Calculated properties

Sc5Tl4 (space group P63/mcm) | r²SCAN | mass density: 8.24 g/cm³ | energy above the convex hull of competing phases: 2 meV per atom | atomisation energy per atom: 3.53 eV/atom | electronic DOS g(E<sub>F</sub>): 0.65 per eV per atom
orthorhombic BaLu<sub>2</sub>Te<sub>4</sub> (space group Pnma) | r²SCAN | mass density: 6.85 g/cm³ | energy above the convex hull of competing phases: -34 meV per atom | atomisation energy per atom: 4.58 eV/atom
cubic La<sub>3</sub>MgN (space group Pm-3m) | r²SCAN | mass density: 5.44 g/cm³ | energy above the convex hull of competing phases: -33 meV per atom | atomisation energy per atom: 4.37 eV/atom | electronic DOS g(E<sub>F</sub>): 0.86 per eV per atom
rhombohedral CaZrN<sub>2</sub> (space group R-3m) | r²SCAN | mass density: 4.98 g/cm³ | energy above the convex hull of competing phases: -161 meV per atom | atomisation energy per atom: 6.10 eV/atom
tetragonal KBaCu<sub>2</sub>Te<sub>4</sub> (space group I4mm) | r2SCAN+rVV10 | mass density: 5.89 g/cm³ | energy above the convex hull of competing phases: 35 meV per atom | atomisation energy per atom: 3.50 eV/atom | electronic DOS g(E<sub>F</sub>): 0.24 per eV per atom
tetragonal selenium dioxide (space group P4<sub>2</sub>/mbc) | r2SCAN+rVV10 | mass density: 4.24 g/cm³ | energy above the convex hull of competing phases: -198 meV per atom | atomisation energy per atom: 3.55 eV/atom [experiment: density 4.161 g/cm³ (selenolite, tetragonal, 299 K, X-ray diffraction)]
trigonal Ge<sub>2</sub>As<sub>2</sub>Te<sub>5</sub> (space group P-3m1) | rev-vdW-DF2 | mass density: 6.23 g/cm³ | energy above the convex hull of competing phases: 7 meV per atom [experiment: density 6.3 g/cm³ (trigonal, X-ray density)]
monoclinic Cu<sub>2</sub>Ga<sub>2</sub>Te<sub>3</sub>Se (space group C2) | r2SCAN+rVV10 | mass density: 5.93 g/cm³ | energy above the convex hull of competing phases: 12 meV per atom | atomisation energy per atom: 3.44 eV/atom
hexagonal ordered In<sub>0.25</sub>Ga<sub>0.75</sub>Te (space group P6<sub>3</sub>mc) | r²SCAN | mass density: 5.22 g/cm³ | energy above the convex hull of competing phases: 18 meV per atom | atomisation energy per atom: 2.94 eV/atom
LiNbO3-type FeScO<sub>3</sub> | r2SCAN+U | mass density: 4.54 g/cm³ | energy above the convex hull of competing phases: 31 meV per atom
orthorhombic Ca<sub>3</sub>Zr<sub>2</sub>O<sub>7</sub> (space group Cmcm) | r²SCAN | mass density: 4.20 g/cm³ | energy above the convex hull of competing phases: 61 meV per atom | atomisation energy per atom: 6.60 eV/atom
orthorhombic CaSn<sub>2</sub>O<sub>5</sub> (space group Pbam) | r²SCAN | mass density: 5.62 g/cm³ | energy above the convex hull of competing phases: 36 meV per atom | atomisation energy per atom: 5.08 eV/atom
hexagonal calcium digermanide (space group P6<sub>3</sub>mc) | r²SCAN | mass density: 4.37 g/cm³ | energy above the convex hull of competing phases: -43 meV per atom | atomisation energy per atom: 3.84 eV/atom | electronic DOS g(E<sub>F</sub>): 0.09 per eV per atom
tetragonal Ti<sub>2</sub>VMo<sub>2</sub> (space group I4/mmm) | r²SCAN | mass density: 7.20 g/cm³ | energy above the convex hull of competing phases: 74 meV per atom | atomisation energy per atom: 5.08 eV/atom | electronic DOS g(E<sub>F</sub>): 1.14 per eV per atom
CuMg2IrO6 (space group P21/c) | r²SCAN | mass density: 6.46 g/cm³ | energy above the convex hull of competing phases: 48 meV per atom | atomisation energy per atom: 4.75 eV/atom | electronic DOS g(E<sub>F</sub>): 0.04 per eV per atom
tetragonal Cu<sub>5</sub>GeP (space group P4/mmm) | r²SCAN | mass density: 7.78 g/cm³ | energy above the convex hull of competing phases: 30 meV per atom | atomisation energy per atom: 3.84 eV/atom | electronic DOS g(E<sub>F</sub>): 0.26 per eV per atom
HfTiN2 (space group P4/mmm) | r²SCAN | mass density: 9.90 g/cm³ | energy above the convex hull of competing phases: 46 meV per atom | atomisation energy per atom: 7.07 eV/atom | electronic DOS g(E<sub>F</sub>): 0.40 per eV per atom
Li2HfO3 (space group Cmmm) | r²SCAN | mass density: 6.30 g/cm³ | energy above the convex hull of competing phases: -20 meV per atom | atomisation energy per atom: 6.01 eV/atom [experiment: Li2HfO3 (Cc): density 6.54 g/cm³ (directly measured, not X-ray density)]
monoclinic Bi<sub>3</sub>SbS<sub>6</sub> (space group P2<sub>1</sub>/m) | r2SCAN+rVV10 | mass density: 6.24 g/cm³ | energy above the convex hull of competing phases: 3 meV per atom | atomisation energy per atom: 3.31 eV/atom
tetragonal CdBeSe<sub>2</sub> (space group I-42d) | r²SCAN | mass density: 5.23 g/cm³ | energy above the convex hull of competing phases: 29 meV per atom | atomisation energy per atom: 3.30 eV/atom
monoclinic Hf<sub>3</sub>SnO<sub>8</sub> (space group P2) | r²SCAN | mass density: 8.90 g/cm³ | energy above the convex hull of competing phases: 34 meV per atom | atomisation energy per atom: 7.04 eV/atom
trigonal lanthanum yttrium oxide (space group P3m1) | r²SCAN | mass density: 6.10 g/cm³ | energy above the convex hull of competing phases: 58 meV per atom | atomisation energy per atom: 7.03 eV/atom
tetragonal Mn<sub>6</sub>Ga<sub>2</sub>C (space group P4/mmm) | r²SCAN | mass density: 6.66 g/cm³ | energy above the convex hull of competing phases: -3 meV per atom | atomisation energy per atom: 3.79 eV/atom | electronic DOS g(E<sub>F</sub>): 0.50 per eV per atom
orthorhombic Ba<sub>3</sub>Al<sub>2</sub>Sn<sub>2</sub> (space group Immm) | r2SCAN+rVV10 | mass density: 4.70 g/cm³ | energy above the convex hull of competing phases: -5 meV per atom | atomisation energy per atom: 3.67 eV/atom | electronic DOS g(E<sub>F</sub>): 0.35 per eV per atom